Computed values

crystal & case & theory & remark & result \\
\hline
splitting of the silicon model compound Si(OH)₃-SiH₃ at the Si-Si bond by HCl in water & extra explicit H2O: 3, etchant: 1 mol/L, preassociated, pathway: direct, no adduct & PBE0-D3(BJ)/SMD//B3LYP-D4 & this method missed its lab check & ΔG‡ at 25 °C (maximum rise in G from the reactants or any prior minimum) 122.3 kJ/mol; common logarithm of the transition-state theory (TST) rate per bond per second with 1 molar pre-associated etchant at 25 °C -8.6 \\
the aqueous cleavage of the Si-O bond of Si(OSiH3)(OH)2-OSiH3 (a cluster model of SiO2) by HCl & 3 further explicit waters, etchant at 1 mol/L, its parts already together, associative path & r2SCAN-D4/SMD//B3LYP-D4 & this method missed its lab check & ΔG‡ at 25 °C (maximum rise in G from the reactants or any prior minimum) 94.5 kJ/mol; common logarithm of the transition-state theory (TST) rate per bond per second with 1 molar pre-associated etchant at 25 °C -3.8 \\
Ge–Ge bond rupture on H₂O attack in aqueous medium (germanium represented by the cluster GeH₂F–GeH₃) & 3 additional explicit water molecules, pure water, associative pathway, not the lowest one found & LC-ωPBE-D3(BJ)/SMD//B3LYP-D4 & this method missed its lab check; rough, as a constrained structure stands in for a saddle; ωB97M-V's barriers for Ge and SiGe are far above those from measured etch rates & ΔG‡ at 25 °C (maximum rise in G from the reactants or any prior minimum) 165.8 kJ/mol \\
the aqueous cleavage of the Ga-N bond of Ga(OH)2(H2O)-NHGa(OH)2(H2O) (a cluster model of GaN) by acid hydrolysis with H3O⁺ & 3 further explicit waters, etchant at 1 mol/L, hydrolysis & ωB97M-V/SMD//B3LYP-D4 & this method missed its lab check; the metal has fewer neighbors than in many solids, so may react far more easily than its film; the metal may hold too few waters; ωB97M-V's barriers on metals are below measured ones; forms with a further bridge, which can be much lower, were left out & ΔG‡ at 25 °C (maximum rise in G from the reactants or any prior minimum) 64.8 kJ/mol; log₁₀(k_TST/s⁻¹) per bond (25 °C, [etchant] = 1 M) 1.4 \\